Computed values

formula; space group; system; functional; result
Co2 Si2 Zr1; I4/mmm; -3% biaxial strain in the (001) plane; GGA-PBEsol; "density of states at the Fermi energy 0.440 states/eV per atom; elastic strain energy 29.61 meV atom⁻¹; average of the two in-plane principal stresses (tension taken as positive) -12.67 GPa"
Pt1 Te2; P-3m1; -; r²SCAN+rVV10; density of states at the Fermi energy 0.421 states/eV per atom